Computed values

| Crystal | Functional | Remark | Result |
|---|---|---|---|
| Y4C5(110) [Pbam]/NaH(100) [Fm-3m] | r2SCAN+rVV10 | - | shortest interfacial contact distance 2.21 Å; interface dipole potential step ΔV 2.15 eV |
| amorphous SiO2–HfO2 dielectric stack incorporating a layer of Ta–Be–O with cation fractions of 75% Ta and 25% Be | r²SCAN | a learned potential made the glass | thickness increase 2.75 Å; (E − E_crystalline oxide) per cation 0.274 eV |